Simulation summary

At the GGA-PBEsol level, a titanium-on-aluminum substitution (site 6 of 6) in Al6As5Sb in P3m1 (1 out of 24) shows a cell spin magnetic moment of 1 μ_B and a maximum local spin moment of 0.695 μ_B.
At the r²SCAN level, a neutral La vacancy (17-fold site) in La4NiGa3 in Pmm2 (32-atom cell) shows a density of states within about 0.4 eV of the Fermi energy of 0.895 states/eV per atom.